Simulation summary

Crystal	Symmetry	Theory	Result
FeC6O4Cl2·3H2O	C2/c	r2SCAN+U+rVV10	elastic tensor component C46 0.2 GPa
La3RuIn	P6_3/mmc	r2SCAN	elastic tensor component C11 76.2 GPa; elastic tensor component C12 25.2 GPa; elastic tensor component C13 23.1 GPa; elastic tensor component C33 89.3 GPa; elastic tensor component C44 23.4 GPa
SrPtZn2Sn	Imm2	r2SCAN	elastic tensor component C11 106 GPa; elastic tensor component C12 29.1 GPa; elastic tensor component C13 56.6 GPa; elastic tensor component C22 94.6 GPa; elastic tensor component C23 68.0 GPa; elastic tensor component C33 105 GPa
RbFe2Se3	Cmcm	r2SCAN+rVV10	elastic tensor component C44 8.3 GPa; elastic tensor component C55 19.4 GPa; elastic tensor component C66 13.5 GPa
C2H6Br2S	P2_1/c	r2SCAN+rVV10	elastic tensor component C44 9.3 GPa; elastic tensor component C55 6.3 GPa; elastic tensor component C66 5.5 GPa; elastic tensor component C15 2.6 GPa; elastic tensor component C25 -2.5 GPa; elastic tensor component C35 0.7 GPa
Y2CoZnC	P4/mmm	r2SCAN	elastic tensor component C11 210 GPa; elastic tensor component C12 31.1 GPa; elastic tensor component C13 36.0 GPa; elastic tensor component C33 277 GPa; elastic tensor component C44 49.5 GPa; elastic tensor component C66 31.2 GPa
CsAuTe3	C2/c	r2SCAN+rVV10	elastic tensor component C11 37.8 GPa; elastic tensor component C12 11.4 GPa; elastic tensor component C13 18.3 GPa; elastic tensor component C22 21.7 GPa; elastic tensor component C23 11.6 GPa; elastic tensor component C33 29.1 GPa
BaRhGa2	Cmcm	r2SCAN	elastic tensor component C44 25.8 GPa; elastic tensor component C55 47.4 GPa; elastic tensor component C66 16.2 GPa